trigonal Li14P2O3N6 [No. 147] was studied in r2SCAN, where its B/G equals 1.19, its longitudinal sound velocity equals 9.23 km/s, its S-wave velocity VS equals 5.81 km/s, its Debye velocity equals 6.39 km/s, its θD equals 924 K and its minimum lattice thermal conductivity equals 2.7 W/(m·K).
triclinic C9H9BrCuN5 [No. 2] was studied in r²SCAN+rVV10, where its electric field gradient Vzz at Cu equals -4.54 ×10²¹ V/m², its EFG asymmetry parameter η at the Cu site equals 0.93, its Cu quadrupolar coupling constant CQ (absolute value) equals 24.2 MHz, its highest ν_NQR(Cu) equals 13.7 MHz, its electric field gradient Vzz at Br equals 19.1 ×10²¹ V/m² and its EFG asymmetry parameter η at the Br site equals 0.19.
Within r2SCAN, trigonal Ag2RhMg3 [No. 164] is found to have an electric field gradient Vzz at Rh of -0.72 ×10²¹ V/m² and an EFG asymmetry parameter η at the Rh site of 0.00.
Within r2SCAN, La4Rh3Si [Pmm2] is found to have a Drude plasma frequency of 2.69 eV, a Fermi-surface rms average of vF of 3.45 ×10⁵ m/s, a bulk resistivity × electron mean free path of 25.3 ×10⁻¹⁶ Ω m², an ωp,min of 2.01 eV, an ωp,max of 3.00 eV and a ρ × λ (best axis) of 21.0 ×10⁻¹⁶ Ω m².
Within r2SCAN, orthorhombic Mo3Sc2O12 [No. 60] is found to have a mh* along b of 5.6 m_e, a hole mass parallel to the c-axis of 6.1 m_e and a hole mass along the a-axis of 14 m_e.
FrMnVF6 [Imma] was studied in r²SCAN+U shifted to the HSE06 gap, where its n (E ∥ a, λ = 589 nm) equals 1.55, its index of refraction for b-polarized light (589 nm) equals 1.52 and its nc(589 nm) equals 1.56.
Within r2SCAN, rhombohedral BaMgSe2O8 [No. 148] is found to have a mean Bader charge on barium atoms of 1.71 e, a mean Bader charge on magnesium atoms of 1.79 e, a mean Bader charge on selenium atoms of 2.97 e and a mean Bader charge on oxygen atoms of -1.18 e.
Within r²SCAN+rVV10, monoclinic AgNaTeSe3 [No. 11] is found to have an Ag 4d PDOS per atom integrated over occupied states of 9.9, an Ag 4d-band center vs. VBM (occupied states) of -3.47 eV, a Te 5s PDOS per atom integrated over occupied states of 2.0, a Te 5s-band center vs. VBM (occupied states) of -11.58 eV, a Te 5p PDOS per atom integrated over occupied states of 3.2 and a Se 4p PDOS per atom integrated over occupied states of 4.7.
trigonal MnLiCs2Br6 [No. 164] was studied in r²SCAN+U+rVV10, where its average Bader volume per Cs atom equals 37.0 Å3, its average Bader volume per Li atom equals 3.7 Å3, its average Bader volume per Mn atom equals 10.8 Å3 and its average Bader volume per Br atom equals 36.2 Å3.
Within r2SCAN, tetragonal WTi2P2 [No. 127] is found to have a D(EF) with spin-orbit interaction of 0.51 per eV per atom and a cohesive energy Ec including the spin-orbit interaction of 5.65 eV/atom.
NaSiBO4 [P63] was studied in r2SCAN, where its mean Bader charge on sodium atoms equals 0.89 e, its mean Bader charge on silicon atoms equals 3.33 e, its mean Bader charge on boron atoms equals 2.46 e and its mean Bader charge on oxygen atoms equals -1.67 e.
monoclinic AlAu6Y [No. 12] was studied in r2SCAN, where its average Bader volume per Y atom equals 13.5 Å3, its average Bader volume per Au atom equals 20.9 Å3 and its average Bader volume per Al atom equals 7.5 Å3.